Computed values

Calculations on HfZr3O8 (Amm2) (-3% uniaxial strain along [001]) with DFT-PBE yield an energy relative to the unstrained cell of 9.288 meV/atom and a uniaxial stress, positive in tension of -8.803 GPa.
With SevenNet-l3i5 (machine-learned potential), we obtain for Pt8Ge3Si5 (Pm) (+1% (001) biaxial strain, out-of-plane dimension fixed) an energy relative to the unstrained cell of 2.949 meV/atom and a mean in-plane stress, positive in tension of 2.866 GPa.
Calculations on NbMoSe3S (P3m1) ((0001) in-plane biaxial strain of -3%) with DFT-PBEsol (remark: doubtful: it includes the strain energy of another functional's geometry) yield an energy relative to the unstrained cell of 22.42 meV/atom.
Calculations on WMoO6 (Pc) (sheared by +1.2% between the [001] and [010] axes) with DFT-r2SCAN yield an energy relative to the unstrained cell of 0.233 meV/atom and a shear stress of 0.459 GPa.
With PET-OMAD-S (machine-learned potential), we obtain for La2Sb (I4/mmm) (+1.6% (001) biaxial strain, out-of-plane dimension fixed) an energy relative to the unstrained cell of 5.175 meV/atom and a mean in-plane stress, positive in tension of 1.590 GPa.
With SevenNet-l3i5 (machine-learned potential), we obtain for rock-salt titanium mononitride (Fm-3m) (under uniaxial strain of -1% in the [001] direction) an energy relative to the unstrained cell of 1.266 meV/atom and a uniaxial stress, positive in tension of -4.299 GPa.
Calculations on TiPtSi (F-43m) (+1% uniaxial strain along [001]) with DFT-PBE yield an energy relative to the unstrained cell of 0.610 meV/atom and a uniaxial stress, positive in tension of 1.228 GPa.
Calculations on chalcopyrite CuInS2 (I-42d) (+1.5% uniaxial strain along [110]) with WC yield an energy relative to the unstrained cell of 1.023 meV/atom and a uniaxial stress, positive in tension of 1.032 GPa.